formula; symmetry; theory; result
C₁₈H₁₄Te; C2/c, no. 15; r2SCAN+rVV10; "EFG Vzz (Te) -104 ×10²¹ V/m²; tellurium electric field gradient (EFG) asymmetry parameter 0.49"
C₁₅H₁₉NO₄S; P2₁, no. 4; r2SCAN+rVV10; "mean Bader charge on carbon atoms 0.30 e; mean Bader charge on hydrogen atoms 0.08 e; mean Bader charge on oxygen atoms -1.23 e; mean Bader charge on nitrogen atoms -1.23 e; mean Bader charge on sulfur atoms 0.01 e"